Calculated properties

DFT (PBEsol) predicts that the (001) surface of Co₂Ir (#12) (17.5 Å film) has a surface energy σ of 2.72 J m⁻².
EAM (force field) gives the (001) surface of NiAu (P4/nmm) (13.9 Å film) a surface energy σ of 1.05 J m⁻².
BEEF-vdW predicts that the (110) surface of Mo₃Nb₂Ti (#123) (6.7 Å film) (remark: doubtful: it includes the strain energy of another functional's geometry) has a surface energy σ of 2.54 J m⁻².
r2SCAN meta-GGA gives the (100) surface of F₂HTl (#140) (8.8 Å film) a surface energy σ of 0.18 J m⁻².